Calculated properties

Calculations on gamma-magnesium orthogermanate with WC yield a mean electron mass of 0.31 electron masses. Calculations on magnesium antimonate (space group P-31m) with r²SCAN yield a mean electron mass of 0.33 electron masses. Calculations on SnHf2S2Se4 (space group P3m1) with GLLB-SC yield a mean electron mass of 0.49 electron masses. With SCAN, we obtain for BaBiSbB2O7 (space group R3) a mean electron mass of 0.62 electron masses. Calculations on C18H4Cl4As4S4 (space group P-1) (-3% uniaxial strain along [001]) with rVV10 (remark: doubtful) yield a mean electron mass of 2.37 electron masses. Calculations on ilmenite-type zinc metagermanate (+0.75% shear strain between [0001] and [1-100]) with AK13 yield a mean electron mass of 0.30 electron masses. Calculations on Ba2SiO4 (space group P21/m) with LAK yield a mean electron mass of 0.48 electron masses. With revTPSS, we obtain for BaCaScNbO6 (space group R3) (remark: doubtful) a mean electron mass of 1.47 electron masses. With GAM, we obtain for chalcopyrite ZGP (space group I-42d) (-0.5% biaxial strain in the (110) plane) (remark: doubtful) a mean electron mass of 0.26 electron masses. Calculations on ordered Cd0.6Zn0.4S0.4Te0.6 (space group Imm2) with r²SCAN yield a mean electron mass of 0.11 electron masses. With r²SCAN, we obtain for YLaO2Te (space group I4mm) (-2.4% biaxial strain in the (001) plane, other dimensions held) a mean electron mass of 4.88 electron masses. With r²SCAN, we obtain for MgGeO3 (space group Pbca) (-2.25% biaxial strain in the (001) plane) a mean electron mass of 0.39 electron masses. Calculations on K2TaNbO6 (space group Cm) (-1% uniaxial strain along [001]) with HSE06 yield a mean electron mass of 0.47 electron masses. With r2SCAN+D3(BJ), we obtain for VS2H (space group R3m) (+2% uniaxial strain along [1-100]) (remark: doubtful) a mean electron mass of 1.07 electron masses. With PBEsol, we obtain for Ga2B3N5 (space group Cm) (-1.5% biaxial strain in the (010) plane) a mean electron mass of 0.43 electron masses. With PBEsol, we obtain for the zinc mercury sulfide Zn2HgS3 (space group P1) a mean electron mass of 0.18 electron masses.